According to r²SCAN+SOC, Ga2Fe2S5 (space group P-3m1) (remark: not the ground state) has a magnetic moment per atom of 0.89 μB/atom.
At the PBEsol level, Ti2Nb2CN3 (space group Pm) (in the Nb2W2CN3 lattice) shows a magnetic moment per atom of 0.09 μB/atom.
At the SOGGA level, MnCoO3 (space group R3) (in the CoNbO3 lattice) shows a magnetic moment per atom of 0.60 μB/atom. In experiments on unstrained MnCoO3 (ilmenite, R-3), the saturation moment per atom is 0.144 μB (extrapolated to 0 K and infinite field).
According to PBEsol, FeLa2MgSe6 (space group R-3) has a magnetic moment per atom of 0.15 μB/atom.
According to WC, Ga4Mn (space group Im-3m) (2 GPa) has a magnetic moment per atom of 0.00 μB/atom.
According to PBEsol+SOC, Al2Ni3Co (space group P2/m) has a magnetic moment per atom of 0.28 μB/atom.
According to BEEF-vdW, VTe2 (space group P-3m1) (remark: doubtful: it relaxed to a cell whose proportions differ from the given one's by over 8%) has a magnetic moment per atom of 0.41 μB/atom.
According to r²SCAN, RhNaF6 (space group R-3) (-0.8% (0001) biaxial strain) has a magnetic moment per atom of 0.25 μB/atom.
At the r²SCAN level, NiCoO2 (space group R-3m) (on the lattice of PtCoO2) shows a magnetic moment per atom of 0.25 μB/atom.
At the LDA level, Ni4PdCo (space group Cmmm) (+2.25% (001) biaxial strain) shows a magnetic moment per atom of 0.78 μB/atom.
At the PBEsol level, B2 ZnMn (in the MnAl lattice) shows a magnetic moment per atom of 1.37 μB/atom.
At the vdW-DF-cx level, rhombohedral V2O3 (-3% (10-10) biaxial strain, out-of-plane dimension fixed) shows a magnetic moment per atom of 0.38 μB/atom.